DFT results

calomel (HgCl) by r2SCAN meta-GGA -> formation energy per atom -0.71 eV atom⁻¹; vs observed: formation enthalpy -132.6 kJ/mol (tetragonal, 298 K)